Computed values

MnZnF4 (P2_1/c); r2SCAN meta-GGA (remark: not the ground state); energy of formation: -2.76 eV per atom
Hf3ZrS8 (R-3m), ultrathin sheet, 1 ML; rev-vdW-DF2; energy of formation: -1.65 eV per atom
Ti3In (Pm-3m); r2SCAN meta-GGA; energy of formation: -0.17 eV per atom
Al3In2GaP4As2 (Cm); r2SCAN meta-GGA; energy of formation: -0.54 eV per atom
Ca2ZnGa6 (C2/m); GGA-PBEsol; energy of formation: -0.35 eV per atom
MoRu3Al2 (P4/mmm); GGA-PBEsol; energy of formation: -0.45 eV per atom
HfMoAs (P-62m); r2SCAN+SOC (remark: doubtful: it includes the strain energy of another functional's geometry); energy of formation: -0.75 eV per atom
MnCo5Ni4 (Pmmm); HSE06 hybrid DFT (remark: doubtful); energy of formation: -0.12 eV per atom
Sr5N2S2 (C2/m); r2SCAN meta-GGA; energy of formation: -1.42 eV per atom
Sc4Ru3Si (P4/mmm); r2SCAN+SOC (remark: doubtful: it includes the strain energy of another functional's geometry); energy of formation: -0.67 eV per atom
Pb2SeTe (R3m); PET-OMAD-S (machine-learned potential); energy of formation: -0.38 eV per atom
Pd4Co3CuO8 (R-3m); r2SCAN meta-GGA; energy of formation: -0.97 eV per atom
Sc6Zn5Sn (Cmmm); mBEEF (remark: doubtful: it includes the strain energy of another functional's geometry); energy of formation: -0.46 eV per atom
HfMnIrRh (F-43m); DFT-LDA (remark: doubtful: it includes the strain energy of another functional's geometry); energy of formation: -0.53 eV per atom
Zr3GeO (Cmcm); GGA-PBEsol; energy of formation: -1.60 eV per atom
Fe2Se3 (iron(III) selenide) (R-3c); DFT-LDA (remark: doubtful: it includes the strain energy of another functional's geometry); energy of formation: -0.37 eV per atom